Mo3W4Te6S8 [R3] / DD-r²SCANH with spin-orbit coupling / excess of the least direct gap over the band gap by DD-r2SCANH 0.12 eV
Y3AsN4 [I-43m] / DFT-r2SCAN / shear modulus 99 GPa / Young's modulus 242 GPa
HgCuAgGeTe4 [I-4], (1 0 1) slab / DFT-r2SCAN / surface energy 0.30 J/m2
CuSbTe2 [C2/m] / r²SCAN+rVV10 / energy above competing phases 24 meV/atom